Computed values

crystal, symmetry, method, magnetic moment [μB/atom]
intermetallic Ti5GaSn2, No. 140, r²SCAN, 0.0
Ba6Pd3O, Cmc21, r²SCAN, 0.1
Sc12In3Ga, P4/mmm, r²SCAN, 0.5
magnesium cobalt germanide (MgCo2Ge), No. 225, r²SCAN, 0.0
Y2AlVO6, P21/c, r2SCAN+U, 0.0
CaCeBi, I4/mmm, r2SCAN+rVV10, 0.6
intermetallic La4CoIn3, No. 123, r²SCAN, 0.1
francium tungsten oxide (FrW2O6), No. 141, r2SCAN+U, 0.1
titanium tantalum telluride (TiTaTe4), No. 12, r2SCAN+rVV10, 0.0
rubidium copper mercury fluoride (Rb2CuHgF6), No. 139, r2SCAN+U, 0.0
intermetallic Hf3CoIr2, No. 65, r²SCAN, 0.0
NaPuO2(CO3), P63/mmc, r²SCAN, 0.0